Cs1 In5 S8 in C2/m, monoclinic, at T = 300 K by r2SCAN meta-GGA → median free path of the heat carriers 2.8 nm, v_median of heat-carrying phonons 1.7 km/s, median relaxation time of heat-carrying phonons 1.9 ps
Br2 Na4 O1 in I4/mmm, tetragonal, hole carriers by r2SCAN + SOC (remark: The holes are so heavy that they may hop rather than move in bands, which the calculation assumes) → (PF/τ)_max (300 K) 17 ×10¹⁰ W/(m K² s), (PF/τ)_max (600 K) 22 ×10¹⁰ W/(m K² s), (PF/τ)_max (900 K) 21 ×10¹⁰ W/(m K² s)
half-Heusler TiNiSn by r2SCAN meta-GGA → vibrational free energy at 50 K 36 meV atom⁻¹, vibrational free energy at 100 K 34 meV atom⁻¹, vibrational free energy at 200 K 19 meV atom⁻¹, vibrational free energy at 298 K -6 meV atom⁻¹, vibrational free energy at 600 K -125 meV atom⁻¹, vibrational free energy at 1000 K -342 meV atom⁻¹
Bi2 Ca2 O5 in P-1, triclinic, hole carriers by r2SCAN + SOC (remark: The holes are so heavy that they may hop rather than move in bands, which the calculation assumes) → thermopower S with 1e+18 carriers/cm³ at 300 K 671 uV/K, thermopower S with 1e+19 carriers/cm³ at 300 K 473 uV/K, thermopower S with 1e+20 carriers/cm³ at 300 K 276 uV/K, thermopower S with 1e+21 carriers/cm³ at 300 K 94 uV/K
Ba3 Pt1 S2 in Immm, orthorhombic, at T = 300 K by r2SCAN+rVV10 → cubic anharmonicity of the forces at classical thermal amplitudes as a percentage of the harmonic term 20, percentage contribution of four-phonon processes to the scattering of heat-carrying phonons 9, off-diagonal contribution to lattice thermal conductivity in percent 2
In3 Se4 Y1 in R-3m, rhombohedral, at T = 300 K by r2SCAN+rVV10 → cubic anharmonicity of the forces at classical thermal amplitudes as a percentage of the harmonic term 24, percentage contribution of four-phonon processes to the scattering of heat-carrying phonons 24, off-diagonal contribution to lattice thermal conductivity in percent 26
Pt1 S1 Sn1 in Pca2_1, orthorhombic by HSE06 + SOC → Seebeck coefficient at zero doping and 600 K with 1/τ(E) ∝ DOS(E) -724 uV/K, Seebeck coefficient at zero doping and 900 K with 1/τ(E) ∝ DOS(E) -462 uV/K
Li2 O5 Si2 in Ccc2, orthorhombic, at T = 300 K by r2SCAN meta-GGA → cutoff frequency for 50% of the phonon heat transport in 100 nm grains 107 cm^-1, cutoff frequency for 90% of the phonon heat transport in 100 nm grains 335 cm^-1
Cu2 In2 S6 Si1 in Cc, monoclinic by r2SCAN meta-GGA (remark: signs depend on the cell's orientation) → e31 component of the piezoelectric stress tensor 0.05 C/m², e32 component of the piezoelectric stress tensor 0.15 C/m², e33 component of the piezoelectric stress tensor -0.44 C/m², e35 component of the piezoelectric stress tensor -0.07 C/m²
Cs1 Ho1 S4 Si1 in P2_12_12_1, orthorhombic, at T = 600 K by r2SCAN+rVV10 → a-axis lattice thermal conductivity of a single 100 nm grain 0.55 W m⁻¹ K⁻¹, b-axis lattice thermal conductivity of a single 100 nm grain 0.77 W m⁻¹ K⁻¹, lattice contribution to the thermal conductivity along c within one grain of size 100 nm 0.28 W m⁻¹ K⁻¹
O1 Se1 Sr1 Zn1 in Cmc2_1, orthorhombic by r2SCAN meta-GGA (remark: signs depend on the cell's orientation) → e15 component of the piezoelectric stress tensor -0.30 C/m², e24 component of the piezoelectric stress tensor -0.32 C/m², e31 component of the piezoelectric stress tensor -0.09 C/m², e32 component of the piezoelectric stress tensor -0.24 C/m², e33 component of the piezoelectric stress tensor 0.00 C/m²
K2CuVS4 in Fddd, holes by r2SCAN + SOC (remark: The undoped crystal's own electrons and holes change the coefficient by 10 μV/K or more up to 10¹⁸ per cm³ at 900 K, and the second set's often at heavier doping and lower temperature too. Those values hang on the gap, and on giving electrons and holes the same relaxation time. r2SCAN usually makes a gap too narrow. HSE06 gives these bands a gap of 2.29 eV) → thermopower S with 1e+18 carriers/cm³ at 600 K 752 uV/K, thermopower S with 1e+19 carriers/cm³ at 600 K 554 uV/K, thermopower S with 1e+20 carriers/cm³ at 600 K 357 uV/K, thermopower S with 1e+21 carriers/cm³ at 600 K 168 uV/K
rhombohedral In2O3 by HSE06 hybrid DFT → ε∞ 4.18, optical refractive index 2.04, birefringence 0.053, sub-bandgap reflectance 0.118, electronic polarizability volume 7.83 Å³ per formula unit [measured: In2O3 (Ia-3): electronic permittivity = 4.08 (single crystal), refractive index = 1.958]
TlAlSe2 in I4/mcm, holes by HSE06 + SOC → thermopower S with 1e+18 carriers/cm³ at 600 K 579 uV/K, thermopower S with 1e+19 carriers/cm³ at 600 K 382 uV/K, thermopower S with 1e+20 carriers/cm³ at 600 K 190 uV/K, thermopower S with 1e+21 carriers/cm³ at 600 K 46 uV/K
O6 Pd2 Pt1 Zn1 in Cmmm, orthorhombic, hole carriers by r2SCAN + SOC (remark: The undoped crystal's own electrons and holes change the coefficient by 10 μV/K or more up to 10²⁰ per cm³ at 300 K, up to 10²¹ at 600 K and up to 10²¹ at 900 K, and the second set's often at heavier doping and lower temperature too. Those values hang on the overlap, and on giving electrons and holes the same relaxation time. r2SCAN can close a real gap. HSE06 gives these bands a gap of 0.11 eV) → thermopower S with 1e+18 carriers/cm³ at 300 K 78 uV/K, thermopower S with 1e+19 carriers/cm³ at 300 K 87 uV/K, thermopower S with 1e+20 carriers/cm³ at 300 K 147 uV/K, thermopower S with 1e+21 carriers/cm³ at 300 K 73 uV/K
Bi1 I1 Te1 in P3m1, trigonal, at T = 600 K by r2SCAN+rVV10 → median group velocity of heat-carrying phonons along the direction of highest thermal conductivity 1.0 km/s, κ-weighted median phonon lifetime for transport along the most conductive direction 7.2 ps